DFT results

compound; space group; case; functional; remark; result
an extra Sb atom in amorphous Si3N4; -; charge +3, Fermi level at mid-gap, mean over cells' lowest sites; PBEsol on r2SCAN geometries; "not checked against measurements; a learned potential made the glass; the guest binds to a flaw of the glass in some cells"; "E_sol (ref. bulk Sb) 4.38 eV; dissolution energy with respect to a free Sb atom 1.28 eV"
reaction (Cp)* → cyclo[CCHCHCHCH]* + H* on Si-terminated MnP-type RhSi(011) (axes b < a < c); -; -; harmonic transition-state theory on RPBE//rev-vdW-DF2; the barrier may be too low, as DFT didn't follow the whole path; "log10 kf(200 °C) in s⁻¹ -0.6; log10 kf(300 °C) in s⁻¹ 1.7; log10 kf(400 °C) in s⁻¹ 3.4; base-10 logarithm of the per-site reverse rate constant in s⁻¹ at 300 °C and unit coverages 4.7"
MnCl2(10-14); -; reaction Mn* + CO(g) → Mn(CO)* at a top Mn atom (originally bonded to 5 Cl), 1.58 nm² cell; HSE06-D3(BJ)//r2SCAN+rVV10; not checked against measurements; reaction energy of the ligand's uptake -0.37 eV
bare TiN(100); -; inhibitor layer of 1-octanethiol (bound by OctSH → C8H17S* + ½ H2), 1.78 nm² cell; optB88-vdW//r2SCAN+rVV10; r2SCAN+rVV10 missed its lab check on layers' densities and losses; "reaction energy per newly adsorbed molecule as the surface density rises from 0 to 0.6 molecules/nm² -1.97 eV; reaction energy per newly adsorbed molecule as the surface density rises from 0.6 to 1.1 molecules/nm² -2.27 eV; reaction energy per newly adsorbed molecule as the surface density rises from 1.1 to 1.7 molecules/nm² -2.19 eV; reaction energy per newly adsorbed molecule as the surface density rises from 1.7 to 2.2 molecules/nm² -1.76 eV; reaction energy per newly adsorbed molecule as the surface density rises from 2.2 to 3.4 molecules/nm² -2.14 eV; reaction energy per newly adsorbed molecule as the surface density rises from 3.4 to 3.9 molecules/nm² -1.36 eV"
ZrO2/SiO2/Si(001); -; model's 40 O atoms bonded to three Zr in the amorphous ZrO2 in a stack; PBEsol on HSE06 geometries; "atoms' shifts narrowly missed their lab check; one small model of the interface; includes this model's interface dipole"; "mean initial-state O 1s chemical shift referenced to the average binding energy in the interior of the amorphous SiO2 on the upper channel surface -0.12 eV; lowest initial-state O 1s chemical shift referenced to the average binding energy in the interior of the amorphous SiO2 on the upper channel surface -0.49 eV; initial-state shift of the oxygen 1s binding energy (highest value, relative to the mean inside the amorphous SiO2 on the channel's upper face) 0.34 eV"
pyridine adsorbed on Si0.5Ge0.5(100)-(2×1), with one H on each dimer atom; -; coverage 0.82 × 10¹⁴ cm⁻², molecular state; HSE06-D3//r2SCAN+rVV10; "not checked against measurements; one random arrangement of the alloy"; adsorption energy E_ads (negative = exothermic) -0.37 eV
alpha-Al2O3; R-3c; W interstitial; hybrid DFT (HSE06); -; "r_min(W–O), charge state q = +6 1.77 Å; r_min(W–O), charge state q = +2 2.07 Å; r_min(W–O), charge state q = +1 2.12 Å; r_min(W–O), charge state q = 0 2.18 Å; r_min(W–O), charge state q = -2 2.17 Å"
isolated neutral Ni–Nb atom pair; -; pair energy minus the sum of the isolated-atom energies, lowest state found; scalar-relativistic ωB97M-V; not checked against measurements; interaction energy at a separation of 2 Å -1.203 eV
elementary step Rh(CH3C(O)CHC(CH2)O)(ads) → Rh(ads) + CH3C(O)CHC(CH2)O(ads) on the Rh(111) surface; -; -; RPBE//rev-vdW-DF2; -; forward barrier Ea,fwd, referenced to the adsorbed reactant 0.77 eV
amorphous Ga-Zn mixed oxide with a molar Ga-to-Zn ratio of 1:5; -; "O atom (neighbours Ga at 1.82 Å (which has 3 O), Zn at 1.94 Å (4 O), Zn at 2.02 Å (4 O); 5.92 Å from the defect) at an O vacancy holding one H (charge 0; as H on metal; the missing O was bonded to 1 Ga and 3 Zn; nearest metals Ga at 1.7 Å, Zn at 2.2 Å, Zn at 2.3 Å, Zn at 2.7 Å and Zn at 3.3 Å)"; HSE06 on r2SCAN geometries; "not checked against measurements; a learned potential made the glass; it may ionize in a larger cell; this form is never the stable one in HSE06"; "Fermi contact coupling A_iso of ¹⁷O -44.8 MHz; smallest-magnitude principal value of the ¹⁷O hyperfine tensor -27.5 MHz; principal ¹⁷O hyperfine coupling constant of intermediate magnitude -28.0 MHz; principal ¹⁷O hyperfine coupling constant of largest magnitude -78.9 MHz"
W substituting for one Ru atom at a depth of 2.1 Å in Ru(0001); -; -; RPBE on rescaled rev-vdW-DF2 geometries; the same calculation in rev-vdW-DF2 missed its lab check on pure metals; "W_Ru defect formation energy with chemical potentials from solid W and solid Ru -0.62 eV; segregation energy relative to the equivalent site 4.2 Å below the surface (negative if this site is favored) -0.43 eV"
MoS2/WS2/MoS2 trilayer with AbA CaC AcA stacking (bottom to top); -; bottom-up stacking notation, uppercase anions, strained into a commensurate 1×1 cell; r2SCAN+rVV10; not checked against measurements; "a 3.172 Å; equibiaxial strain in the MoS2 layer 0.02 %; equibiaxial strain in the WS2 layer -0.04 %; interlayer binding energy per unit area per interface 22.08 meV/Å^2; Δφ (electrostatic potential in vacuum, above minus below) 55.6 mV; out-of-plane polarization P_2D (positive upward) 0.492 pC/m"